Simulation summary

Within RPBE//rev-vdW-DF2, CH3CC* → CH2CC* + H* on the Si-terminated (10-11) surface of hexagonal MoSi2 (remark: not checked against measurements) is found to have a ΔE_rxn (species adsorbed separately) of 0.66 eV.

Within rev-vdW-DF2, the dissociation of adsorbed SiH3SiH2SiH2 into adsorbed SiH3SiH2 and SiH2 on the Si-terminated Mo5Si3(110) surface (remark: not checked against measurements; a bond is so stretched that an adsorbate may be little more than its pieces) is found to have a ΔE_rxn (species adsorbed separately) of -0.46 eV.

Within optB88-vdW//rev-vdW-DF2, the reaction ZrCl4* + SiH3* → ZrCl3* + SiH3Cl* on Si-terminated ZrSi2(021) (axes c < a < b) (remark: this method puts whole depositions too far uphill) is found to have a ΔE_rxn (species adsorbed separately) of 0.87 eV.

Within optB88-vdW//r²SCAN+rVV10, the reaction N-H* + Ru(EtCp)(dmpd) → N-Ru(EtCp)* + Hdmpd (Ru(EtCp)(dmpd) = (2,4-dimethylpentadienyl)(ethylcyclopentadienyl)ruthenium) at a full inhibitor layer of acetic acid (bound by AcOH + NH2* → C2H3O2* + NH3; 4.3 per nm²), less one molecule per cell, on amorphous Si3N4 with 4.3 NH2 and 4.3 NH per nm² (1.16 nm² cell) (remark: not checked against measurements; its edge-sharing tetrahedra may be unusually reactive; one patch of a glass that a learned potential made; the slab has a lower form) is found to have a ΔE_rxn (separated reactants → adsorbed products) of 0.75 eV and an overall energy change of reaction from isolated reactants to isolated products of 1.52 eV.

the conversion of cyclo[CH(CH3)CH2CH2CH2CH2]* to cyclo[C(CH3)CH2CH2CH2CH2]* + H* over PtSi(011) (Si-terminated, axes chosen so that b < a < c) was studied in optB88-vdW//rev-vdW-DF2 (remark: not checked against measurements), where its ΔE_rxn (species adsorbed separately) equals -0.92 eV.

The reaction Ru(tmm)(CO)3 → Ru(tmm)(CO)2* + CO* (Ru(tmm)(CO)3 = tricarbonyl(trimethylenemethane)ruthenium) at a full inhibitor layer of butanal (bound by butanal → C4H7O* + ½ H2; 5.9 per nm²), less one molecule per cell, on Mo(110) (clean surface) (A = 1.54 nm² per cell) was studied in optB88-vdW//r²SCAN+rVV10 (remark: not checked against measurements; a spectator ligand has slipped on or left its metal; the inhibitors move aside, over an unknown barrier), where its ΔE_rxn (separated reactants → adsorbed products) equals 0.05 eV.

Within rev-vdW-DF2//r²SCAN+rVV10, the reaction Ru(tmm)(CO)3 → Ru(tmm)(CO)2* + CO (Ru(tmm)(CO)3 = tricarbonyl(trimethylenemethane)ruthenium) at a full inhibitor layer of 1,3-dimethylimidazol-2-ylidene (bound by IMe + H* → C5H9N2*; 0.7 per nm²) on OH-terminated amorphous SiO2 (4.1 OH nm⁻²) (A = 1.45 nm² per cell) (remark: not checked against measurements; one patch of a glass that a learned potential made; the slab has a lower form) is found to have a ΔE_rxn (separated reactants → adsorbed products) of 0.42 eV and an overall energy change of reaction from isolated reactants to isolated products of 0.61 eV.

Within rev-vdW-DF2, the reaction SiH2Cl2* → SiH2Cl* + Cl* on Ni/Si-terminated NiSi(111) precovered with 1.9 acac per nm² (1.54 nm² cell, acac: acetylacetonate) (remark: not checked against measurements) is found to have a ΔE_rxn (species adsorbed separately) of -1.00 eV.